Q: What does PET-OMAD-S (machine-learned potential) give for In6AlBN2P6 (Imm2)?
A: The compression modulus is 85 GPa.

Task: estimate the MACE-MPA-0 (machine-learned potential) result for Co4Pt3Pd (Pmmm).
Answer: compression modulus 218 GPa

Q: What does PBE give for HfGeZrTiO8 (P2)?
A: The compression modulus is 175 GPa.

Task: estimate the PBE result for CsAlSO (Imma).
Answer: compression modulus 53 GPa

Task: estimate the CHGNet 0.3.0 (machine-learned potential) result for TiCrTa2O8 (Imm2).
Answer: compression modulus 131 GPa

Task: estimate the PBEsol+D3(BJ) result for Cs6Cl5Br (Cmmm).
Answer: compression modulus 23 GPa

Task: estimate the PET-OMat-S (machine-learned potential) result for TiTaSi2 (R-3m).
Answer: compression modulus 127 GPa

Q: What does MACE-MPA-0 (machine-learned potential) give for CdFeO2 (R-3m) (remark: doubtful: it relaxed to a cell whose proportions differ from the given one's by over 8%)?
A: The compression modulus is 145 GPa.